{"compound": "Al3 As1 P1 Sb1", "space_group": "#44", "method": "PET-OMAD-S (machine-learned potential)", "K_0 [GPa]": 65}
{"compound": "β1-NiZn", "space_group": "#123", "method": "GGA-PBE", "K_0 [GPa]": 150}
{"compound": "stishovite (SiO2)", "system": "at 8 GPa", "method": "GGA-PBEsol", "K_0 [GPa]": 332, "experimental value": "SiO2 (stishovite (rutile type), P42/mnm) at ambient pressure: bulk modulus = 313 GPa (fitted with K' = 1.7)"}
{"compound": "C1 V1 Zr1", "space_group": "#160", "method": "SevenNet-l3i5 (machine-learned potential)", "K_0 [GPa]": 151}
{"compound": "Ta2VN3", "space_group": "P-6m2", "method": "r²SCAN", "K_0 [GPa]": 350}
{"compound": "hexagonal delafossite CuScO2", "method": "PET-OMAD-S (machine-learned potential)", "K_0 [GPa]": 143}
{"compound": "Al2 Ru1", "space_group": "#139", "method": "PET-OMAD-S (machine-learned potential)", "K_0 [GPa]": 167}
{"compound": "Au1 Ga1 La1", "space_group": "#194", "method": "GGA-PBEsol", "K_0 [GPa]": 80}
{"compound": "Mg1 Sc1", "space_group": "#166", "method": "GGA-PBEsol", "K_0 [GPa]": 52}
{"compound": "cubic PbF2", "system": "at 20 GPa", "method": "PET-OMAD-S (machine-learned potential)", "K_0 [GPa]": 167, "experimental value": "PbF2 (cubic, Fm-3m) at ambient pressure: bulk modulus = 61.1 GPa (300 K)"}
{"compound": "Pb1 Sr3 Te4", "space_group": "#221", "method": "PET-OMAD-S (machine-learned potential)", "K_0 [GPa]": 35}
{"compound": "Al1 Ca1 H1 Si1", "space_group": "#156", "system": "-2% biaxial strain in the (0001) plane", "method": "GGA-PBEsol", "K_0 [GPa]": 64}